Simulation summary

## (101) surface of α-cristobalite SiO$_{2}$ with 4.9 Q³ silanols/nm², band of the skeletal bend at C bonded to O and Ru (mixed with the skeletal bend at Ru bonded to seven C and O; skeletal bend at CH bonded to two C and Ru; the highest in wavenumber of 3 such; 2 modes per cell) at the reacting site before the step O-Ru(C5H5)(CO)2* + H2O → O-Ru(OH)(CO)2* + CpH (earlier: RuCpEt(CO)2 binds at O-H and loses Et as C2H6), 1.6 nm² cell
rev-vdW-DF2 results
remark: such values missed their lab check in r2SCAN+rVV10
harmonic wavenumber (intensity-weighted mean): 559 cm-1

## hydroxylated (-111) surface of monoclinic HfO$_{2}$ with 2.3 terminal OH/nm² and 2.3 bridging OH/nm², band of the Hf-O stretch of OH bonded to two Hf (one mode per cell) at the reacting site before the step O-MoF5* + H2O → O-MoF4(OH)* + HF (earlier: MoF6 binds at O-H and loses F as HF), 1.3 nm² cell
r2SCAN+rVV10 results
remark: such values missed their lab check in r2SCAN+rVV10; other bonds also changed, which the equation doesn't show; less sure, as it couples to atoms that were held
harmonic wavenumber: 530 cm-1
harmonic wavenumber with D in place of H: 485 cm-1

## otherwise hydrogen-terminated Si(110) surface, band of the antisymmetric C-H stretch of CH3 bonded to Si (2 modes per cell) at the reacting site after the step Ga(CH3)3(g) → Ga(CH3)2* + CH3* (at two bonded surface atoms (bare Si and bare Si)), 1.3 nm² cell
rev-vdW-DF2 results
remark: the product may have lower forms
harmonic wavenumber (intensity-weighted mean): 3019 cm-1